Calculated properties

compound & theory & remark & log10 k$_{fwd}$ (s⁻¹) at 200 °C & log10 k$_{fwd}$ (s⁻¹) at 300 °C & log10 k$_{fwd}$ (s⁻¹) at 400 °C & log₁₀(k_−1/s⁻¹), reverse step, per site with θ = 1 for each reacting adsorbate, T = 300 °C \\
\hline
CHCC* → CHC* + C* on Mo(111) & harmonic transition-state theory on optB88-vdW//rev-vdW-DF2 & the same calculation in rev-vdW-DF2 missed its lab check on barriers & 1.5 & 3.5 & 4.9 & 2.1 \\
SiClF* → SiF* + Cl* on the Si-terminated CoSi$_{2}$(111) surface & harmonic transition-state theory on optB88-vdW//rev-vdW-DF2 & the same calculation in rev-vdW-DF2 missed its lab check on barriers & 4.1 & 5.6 & 6.6 & 8.2 \\